a-Al2O3 with a surface OH coverage of 7.2 per nm², reaction O-H* + MoO2Cl2 → O-MoO2Cl* + HCl at a full inhibitor layer of benzotriazole (bound by benzotriazole + OH* → C6H4N3* + H2O; 3.6 per nm²), less one molecule per cell,, supercell area 1.11 nm², p_gas = 10 Pa by transition-state theory on HSE06-D3(BJ)//r2SCAN+rVV10 (remark: not checked against measurements; one patch of a glass that a learned potential made; the slab has a lower form; with estimated vibrations) → log10 of the net turnover frequency in s⁻¹ at 250 °C, neglecting competing reactions 2.4, log10 of the net turnover frequency in s⁻¹ at 400 °C, neglecting competing reactions 1.6, log10 of the net turnover frequency in s⁻¹ at 550 °C, neglecting competing reactions 1.1
bare W(110), reaction Ru(tmm)(CO)3 → C7H5O3Ru* + H* (by C-H scission; Ru(tmm)(CO)3 = tricarbonyl(trimethylenemethane)ruthenium) at a full inhibitor layer of butanal (bound by butanal → C4H7O* + ½ H2; 4.0 per nm²), 1.48 nm² cell, gas at 10 Pa by transition-state theory on rev-vdW-DF2//r2SCAN+rVV10 (remark: not checked against measurements; an unconfirmed saddle; assumes that the H is carried off; the inhibitors move aside, over an unknown barrier; with estimated vibrations) → log10 of the net turnover frequency in s⁻¹ at 150 °C, neglecting competing reactions -23.9, log10 of the net turnover frequency in s⁻¹ at 250 °C, neglecting competing reactions -20.0, log10 of the net turnover frequency in s⁻¹ at 350 °C, neglecting competing reactions -17.3